gaseous ZnEt(NiPr2), name: (diisopropylamido)(ethyl)zinc | binary-encounter-Bethe (BEB) theory on G0W0 levels//ωB97X-D3(BJ) (remark: not checked against measurements) | total electron-impact ionization cross section at 50 eV 27.2 Å² | total electron-impact ionization cross section at 70 eV 29.0 Å² | total electron-impact ionization cross section at 100 eV 28.4 Å² | total electron-impact ionization cross section at 200 eV 23.1 Å² | total electron-impact ionization cross section at 500 eV 14.0 Å² | total electron-impact ionization cross section at 1000 eV 8.62 Å²
gaseous TaCl4, name: tantalum tetrachloride | binary-encounter-Bethe (BEB) theory on G0W0 levels//ωB97X-D3(BJ) (remark: not checked against measurements) | total electron-impact ionization cross section at 50 eV 17.4 Å² | total electron-impact ionization cross section at 70 eV 18.0 Å² | total electron-impact ionization cross section at 100 eV 17.3 Å² | total electron-impact ionization cross section at 200 eV 13.3 Å² | total electron-impact ionization cross section at 500 eV 7.65 Å² | total electron-impact ionization cross section at 1000 eV 4.59 Å²
gaseous MoCpMe(CO)3, name: tricarbonyl(cyclopentadienyl)(methyl)molybdenum | binary-encounter-Bethe (BEB) theory on G0W0 levels//ωB97X-D3(BJ) (remark: not checked against measurements) | total electron-impact ionization cross section at 50 eV 28.2 Å² | total electron-impact ionization cross section at 70 eV 30.1 Å² | total electron-impact ionization cross section at 100 eV 29.6 Å² | total electron-impact ionization cross section at 200 eV 24.0 Å² | total electron-impact ionization cross section at 500 eV 14.3 Å² | total electron-impact ionization cross section at 1000 eV 8.73 Å²
gaseous Ta(NEt2)3, name: tris(diethylamido)tantalum | binary-encounter-Bethe (BEB) theory on G0W0 levels//ωB97X-D3(BJ) (remark: not checked against measurements) | total electron-impact ionization cross section at 50 eV 50.4 Å² | total electron-impact ionization cross section at 70 eV 52.3 Å² | total electron-impact ionization cross section at 100 eV 50.1 Å² | total electron-impact ionization cross section at 200 eV 39.0 Å² | total electron-impact ionization cross section at 500 eV 22.6 Å² | total electron-impact ionization cross section at 1000 eV 13.6 Å²
gaseous Se(tBu)2, name: bis(tert-butyl)selenium | binary-encounter-Bethe (BEB) theory on G0W0 levels//ωB97X-D3(BJ) (remark: not checked against measurements) | total electron-impact ionization cross section at 50 eV 27.6 Å² | total electron-impact ionization cross section at 70 eV 28.7 Å² | total electron-impact ionization cross section at 100 eV 27.4 Å² | total electron-impact ionization cross section at 200 eV 21.2 Å² | total electron-impact ionization cross section at 500 eV 12.2 Å² | total electron-impact ionization cross section at 1000 eV 7.31 Å²
gaseous Mo(acac), name: (acetylacetonato)molybdenum | binary-encounter-Bethe (BEB) theory on G0W0 levels//ωB97X-D3(BJ) (remark: not checked against measurements; a ground state's spin is unsure) | total electron-impact ionization cross section at 50 eV 21.8 Å² | total electron-impact ionization cross section at 70 eV 22.9 Å² | total electron-impact ionization cross section at 100 eV 22.3 Å² | total electron-impact ionization cross section at 200 eV 17.8 Å² | total electron-impact ionization cross section at 500 eV 10.6 Å² | total electron-impact ionization cross section at 1000 eV 6.42 Å²
gaseous Cu(NMe2), name: (dimethylamido)copper | binary-encounter-Bethe (BEB) theory on G0W0 levels//ωB97X-D3(BJ) (remark: not checked against measurements) | total electron-impact ionization cross section at 50 eV 12.4 Å² | total electron-impact ionization cross section at 70 eV 13.3 Å² | total electron-impact ionization cross section at 100 eV 13.2 Å² | total electron-impact ionization cross section at 200 eV 11.3 Å² | total electron-impact ionization cross section at 500 eV 7.21 Å² | total electron-impact ionization cross section at 1000 eV 4.58 Å²
gaseous Rh(iPr-amd), name: (N,N'-diisopropylacetamidinato)rhodium | binary-encounter-Bethe (BEB) theory on G0W0 levels//ωB97X-D3(BJ) (remark: not checked against measurements; a ground state's spin is unsure; spin-contaminated) | total electron-impact ionization cross section at 50 eV 36.2 Å² | total electron-impact ionization cross section at 70 eV 37.8 Å² | total electron-impact ionization cross section at 100 eV 36.5 Å² | total electron-impact ionization cross section at 200 eV 28.9 Å² | total electron-impact ionization cross section at 500 eV 16.9 Å² | total electron-impact ionization cross section at 1000 eV 10.3 Å²